First-principles data

Task: estimate the harmonic transition-state theory on rev-vdW-DF2 result for the reaction Ru(acac)2(CO)2* → Ru(CH3C(O)CC(CH3)O)(acac)(CO)2* + H* on Al-terminated RuAl(100) precovered with 1.9 acac per nm² (1.61 nm² cell, acac: acetylacetonate) (remark: this method missed its lab check on clean surfaces' barriers; an adsorbed state may be short-lived; may be too fast, as any rise to the separated fragments isn't counted).
Answer: log10 k_fwd (s⁻¹) at 200 °C 7.4, log10 k_fwd (s⁻¹) at 300 °C 8.3 and log10 k_fwd (s⁻¹) at 400 °C 8.9

Task: estimate the RPBE//rev-vdW-DF2 result for the TaF₄ adsorbate on the Al termination of Al₃Ta(110) with an existing C₂H₅ adlayer (2.9 C₂H₅ nm⁻²) (1.4 nm² surface supercell) (remark: the same calculation in rev-vdW-DF2 missed its lab check on clean surfaces).
Answer: ΔE_ads (negative for stable adsorption) -1.81 eV and shift in adsorption energy vs. the clean surface (positive if weaker) 0.11 eV